Crystal	Space group	System	Functional	Remark	Result
bare Ir(111)	-	surface Ir atom (bonded to 9 Ir, and to Si of the adsorbate; level with the adsorbate-free surface's top heavy atom; one of 2 alike) beside the adsorbed product of the step SiH2Cl* → SiH2* + Cl* (earlier: SiH2Cl2 dissociates at its bond to Cl), coverage 0.98 per nm²	PBEsol ΔSCF on r²SCAN+rVV10 geometries	its lab check passed, but had no case like this; one H had left the Si atom beforehand, which the equation doesn't show; the product may have lower forms	Ir 4f7/2 binding energy (referenced to the Fermi level, calibrated to one measured line) 60.37 eV; XPS chemical shift of Ir 4f7/2 from the substrate component -0.44 eV
HfO2 in the polar orthorhombic Pca2_1 structure with Y replacing 3.12% and Gd replacing 3.12% of the cations, charge-balanced by vacancies on 1.56% of the O sites	-	cell and ions relaxed to zero stress, single Hf30YGdO63 SQS cell, single-domain state, 1 along the long axis, 3 along P measured from the fluorite phase	PBEsol	not checked against measurements	stiffness matrix element C44 85 GPa; stiffness matrix element C55 80 GPa; stiffness matrix element C66 118 GPa
La-doped wurtzite Al0.67Sc0.33N with La on 8.33% of cation sites	-	(0001) layer, +3% biaxial strain, one quasi-random Al28Sc16La4N48 structure, lowest polarization-inversion path found with no constraint on the path, 48 formula units	PBEsol	not checked against measurements	polarization reversal barrier 36.0 meV per formula unit
amorphous In-Zn oxide (In:Zn = 1:1)	-	In atom (neighbours O at 2.12, 2.12, 2.16, 2.17 and 2.19 Å; nearest metal Zn at 2.99 Å; 4.8 Å from the defect) at an O vacancy (charge +1; the missing O was bonded to 3 In and 1 Zn; nearest metals Zn at 1.8 Å, In at 2.1 Å, In at 2.1 Å, In at 2.9 Å and In at 3.1 Å)	r2SCAN	not checked against measurements; a learned potential made the glass; it may ionize in a larger cell; this method's Ga and In couplings were 30 to 70% too small in two measured radicals; the isotropic part lacks core polarization; this form is never the stable one in HSE06	¹¹⁵In Fermi contact hyperfine coupling 76.9 MHz; ¹¹⁵In hyperfine coupling tensor principal component (smallest in magnitude) 75.7 MHz; ¹¹⁵In HFCC (intermediate-magnitude principal component) 76.0 MHz; principal hyperfine parameter Aii of ¹¹⁵In (largest in magnitude) 79.0 MHz
a 4-layer stack of WS2 in AbA CaC BcB CbC stacking	-	sites lettered from the bottom, anions in capitals	rev-vdW-DF2	not checked against measurements	VBM relative to the vacuum level above -5.337 eV; CBM vs. vacuum (top surface) -4.239 eV
IGZO	P2/m, No. 10	(F_O–F_i) defect complex, Ga and Zn ordered in rows, charge 0, on the O site with 2 Ga at 1.89 to 1.90 Å and 2 Zn at 1.99 to 2.34 Å, atom: F with 1 Ga at 1.90 Å, 2 Zn at 1.95 to 2.16 Å, 1 F at 2.24 Å and 2 O at 2.35 to 2.36 Å, part of the defect	HSE06 ΔSCF on r²SCAN geometries	such values missed their lab check, which had only other elements	F 1s core-level shift with respect to F_O in the +1 charge state -1.36 eV
4-layer stack of H-MoTe2 in AbA BcB CaC AbA stacking	-	planes listed from the bottom, A/B/C for anions, doped via symmetric top and back gates, Fermi-Dirac smearing of 300 K, atomic coordinates frozen	LDA	not checked against measurements	fraction of the added charge held by layer 3 from the bottom with the stack doped to 1×10¹³ holes per cm² 0.43; fraction of the added charge held by layer 4 from the bottom with the stack doped to 1×10¹³ holes per cm² 0.41; fraction of the added charge held by layer 1 from the bottom with the stack doped to 0.3×10¹³ holes per cm² 0.01; fraction of the added charge held by layer 2 from the bottom with the stack doped to 0.3×10¹³ holes per cm² 0.09; fraction of the added charge held by layer 3 from the bottom with the stack doped to 0.3×10¹³ holes per cm² 0.45; fraction of the added charge held by layer 4 from the bottom with the stack doped to 0.3×10¹³ holes per cm² 0.44
(101) surface of α-cristobalite SiO2 at an initial F coverage of 4.9 nm⁻², after substitution of 2 F for each of 0.6 O atoms per nm²	-	simulation cell with a 1.63 nm² cross-section parallel to the surface	r²SCAN+rVV10	from a provisional projection	mean ICOHP in the starting surface of the silicon–oxygen back bonds that remain intact, surface Si subsequently bonded to 1 added F -9.09 eV; mean ICOHP per intact Si–O back bond in the modified surface, surface Si carrying 1 added F -9.21 eV
gas-phase electron-impact dissociative ionization e + VO(OH)3 → VO(OH)2⁺ + OH + 2e	-	-	B2GP-PLYP-D3(BJ)//ωB97X-D3(BJ)	not checked against measurements	0 K thermochemical threshold energy 12.65 eV
clean (101) facet of anatase-phase TiO2	-	ordered monolayer of the thiol C8H18S (R-SH → RS* + H*, R = octyl, H* on a surface anion), 5.17 molecules/nm², 2 per cell	r²SCAN+rVV10 on rev-vdW-DF2 geometries	not checked against measurements; protons moved, so the layer isn't quite the equation's product	monolayer formation energy per molecule from the uncoated substrate and the vapor (negative values favorable) -1.46 eV
gaseous PH2(OEt)	-	name: ethoxyphosphine	binary-encounter-Bethe (BEB) theory on Hartree-Fock orbitals with an ωB97M-V threshold	not checked against measurements	total cross section for ionization by electron impact at 10 eV 0.0181 Å²; total cross section for ionization by electron impact at 12 eV 0.377 Å²; total cross section for ionization by electron impact at 15 eV 1.26 Å²; total cross section for ionization by electron impact at 20 eV 3.47 Å²; total cross section for ionization by electron impact at 30 eV 6.95 Å²; total cross section for ionization by electron impact at 50 eV 9.90 Å²
sapphire (aluminum oxide)	-	Cr_Al center	r2SCAN	-	net atomic charge of Cr from Bader analysis, defect charge state +3 2.29 e; net atomic charge of Cr from Bader analysis, defect charge state +2 2.21 e; net atomic charge of Cr from Bader analysis, defect charge state +1 2.09 e; net atomic charge of Cr from Bader analysis, defect charge state 0 1.85 e; net atomic charge of Cr from Bader analysis, defect charge state -1 1.45 e; net atomic charge of Cr from Bader analysis, defect charge state -2 0.91 e